Formula; Space group; System; Functional; Remark; Result; experiment
CuPdTe4; P2/m; -; r2SCAN+rVV10; -; "crystallographic density Dx 7.79 g/cm³; formation energy with respect to competing phases 15 meV atom⁻¹; cohesive energy of the solid 3.26 eV per atom; total DOS at the Fermi energy 0.47 per eV per atom"; -
CsEuAsS3; P21/c; (11-1) facet; r2SCAN+rVV10; -; surface energy σ 0.40 J/m2; -
olivine-type MgAl2S4; -; (100) facet; r2SCAN; -; surface energy σ 0.57 J/m2; -
Y(NO3)3; P21/c; -; an optimally tuned hybrid (PBE-based, with a spin-orbit correction); -; offset of the lowest direct gap above the band gap, calculated with the optimally tuned hybrid 0.00 eV; -
Li2CuSb; F-43m; -; HSE06; -; calculated E_gap 0.94 eV; -
Nb36CuGa17C18; P-6m2; -; r2SCAN; -; net magnetic moment μ 0.00 μB/atom; -
FeNi12Ge3; P4/mmm; -; r2SCAN; the magnetic order is undecided; "max. atomic moment 3.24 μ_B; magnetization 0.43 T; modulus of the electron spin polarization P(EF) 54 %; energy change from FM to the most stable non-FM ordering 1 meV per magnetic atom"; -
Ta7Cr; R-3m; -; r2SCAN; -; "max. atomic moment 2.65 μ_B; magnetization 0.00 T; modulus of the electron spin polarization P(EF) 0.00 %; energy change from FM to the most stable non-FM ordering -155 meV per magnetic atom"; -
Ta2Ni5; Ibam; (100) facet, ISPIN = 1; r2SCAN; -; surface energy σ 2.54 J/m2; -
Ti2CN; P4/mmm; dilute solid solution of strontium; r2SCAN; -; "E_sol(Sr) 3.72 eV; solution energy of Sr at the solubility limit 4.32 eV; V(cell with one Sr solute) − V(pristine cell) 13.6 Å³"; -
ZnMnSi2O6; C2/c; -; HSE06; -; "calculated direct gap Eg^dir 3.98 eV; crystallographic density Dx 3.87 g/cm³; formation energy with respect to competing phases 21 meV atom⁻¹"; -
LaTe2; C2/m; -; r2SCAN; -; "elongation of the crystal's equilibrium form 1.14; flatness of the Wulff polyhedron 1.12; mean surface energy of the equilibrium morphology 0.354 J/m2; formation energy at a particle size of 5 nm -1.425 eV per atom; sphericity of the Wulff shape 0.86"; -
CsSc(SeO3)2; Pnma; -; G0W0@r2SCAN, before the exciton; -; calculated Eg (G0W0, no excitonic correction) 7.13 eV; -
CaAl2O4; P4122; -; r2SCAN; -; calculated E_gap 4.94 eV; -
Y4O4S3; Amm2; (013) facet; r2SCAN; -; surface energy σ 0.95 J/m2; -
AcTiGe3; P63/mmc; -; r2SCAN; -; K0 92 GPa; -
NbS; P-6m2; -; a learned potential, on slabs that it relaxed and DFT didn't; -; "average surface energy of the equilibrium crystal shape from slabs relaxed with a machine-learned potential rather than DFT 1.541 J/m2; area fraction of the dominant facet family in the Wulff shape (MLIP-relaxed slabs, no DFT relaxation) 57 %; flatness of the Wulff construction from slabs optimized with a machine-learned interatomic potential and not with DFT 1.1; elongation of the equilibrium crystal shape from slabs relaxed with a machine-learned potential rather than DFT 1; equilibrium morphology sphericity (slabs optimised by ML potential, not by DFT) 0.95"; -
Hf24Ge15Bi; Imm2; -; r2SCAN; -; formation energy from the elements -0.71 eV per atom; -
Na2Pb(C2O4)2; C2/c; -; r2SCAN; -; net magnetic moment μ 0.00 μB/atom; -
Ti2ZnN; Cmcm; Si in an interstitial position; r2SCAN; -; "Si binding energy (one added atom) -0.69 eV; effective volume of one added silicon atom 12.3 Å³; net spin moment change of the simulation cell after inserting one silicon atom 0.00 μ_B"; -
ZnAlSbTe; Pmm2; -; the study of doping limits (r2SCAN+rVV10, against HSE06's band edges); -; "p-type doping limit above the VBM -0.01 eV; n-type Fermi-level limit below EC 0.36 eV"; -
YFe4Si2; Pnnm; (211) surface; r2SCAN; -; E_vac − EF 3.98 eV; -
monoclinic HfO2; P21/c; -; HSE06; -; "high-frequency dielectric constant 4.26; lowest zone-centre optical mode frequency 111 1/cm; wavenumber of the highest vibrational mode at the Brillouin zone center with TO–LO splitting 810 1/cm"; HfO2 (phase not stated): electronic permittivity 4 (refractive index squared)
YSc2Mg2; I4/mmm; (103) facet; PBEsol; -; surface energy σ 1.10 J/m2; -
Sr2Pt3; Cmce; -; r2SCAN; -; volume per atom 23.2 Å³/atom; -
SrS3; Aea2; -; r2SCAN; -; "crystallographic density Dx 3.03 g/cm³; formation energy with respect to competing phases 32 meV atom⁻¹; cohesive energy of the solid 3.85 eV per atom"; -
Zn4Fe4Rh3RuO16; C2/m; -; HSE06; -; "crystallographic density Dx 6.30 g/cm³; formation energy with respect to competing phases 4 meV atom⁻¹"; -
RbCrF6; R-3; -; r2SCAN+rVV10; -; formation energy from the elements -2.74 eV per atom; -
Ru3IrO8; Immm; -; r2SCAN; -; volume per atom 10.5 Å³/atom; -
SrB6; Pm-3m; (111) facet; r2SCAN; -; surface energy σ 2.09 J/m2; -
chalcopyrite MgSnAs2; I-42d; -; r2SCAN; -; electronic part of the relative permittivity at the r²SCAN level 9.72; -
InSb2S4I; C2/m; (001) surface; r2SCAN; may be polar; surface energy σ 0.30 J/m2; -